Simulation summary

Y₅Al₂Se₂ (space group No. 64) by DFT (r2SCAN) => saturation magnetic polarisation J_s 0.15 T, spin polarisation at the Fermi level 37 %
AcSCl (space group No. 14) by r2SCAN+rVV10 => mean Bader effective charge Q_B of Ac 2.16 e, mean Bader effective charge Q_B of S -1.36 e, mean Bader effective charge Q_B of Cl -0.80 e
DyRuSi (space group No. 62) by DFT (r2SCAN) => reflectance (λ = 450 nm) 45 %, reflectance (λ = 550 nm) 45 %, reflectance (λ = 633 nm) 50 %, reflectance (λ = 650 nm) 50 %
LaGa₂Sn (space group No. 123) by DFT (r2SCAN) => (ρλ)_max (worst transport axis) 10.8 ×10⁻¹⁶ Ω m²
LaPt₆B₂ (space group No. 191) by DFT (r2SCAN) => density of states at the Fermi energy 0.30 per eV per atom
CaYbAsBr (space group No. 160) by r2SCAN+rVV10 => Yb 5d orbital occupancy per atom 1.5, Yb 4f orbital occupancy per atom 13.8, centre of gravity of the occupied Yb 4f states with respect to the Fermi energy -0.12 eV, As 4s orbital occupancy per atom 1.5, centre of gravity of the occupied As 4s states with respect to the Fermi energy -10.78 eV, As 4p orbital occupancy per atom 4.4
Sc₆AsS₄ (space group No. 63) by DFT (r2SCAN) => reflectance (λ = 450 nm) 32 %, reflectance (λ = 550 nm) 49 %, reflectance (λ = 633 nm) 56 %, reflectance (λ = 650 nm) 57 %
C8H16N2O2 (space group P21/c) by r2SCAN + spin-orbit coupling => bandgap (r2SCAN, SOC included) 4.52 eV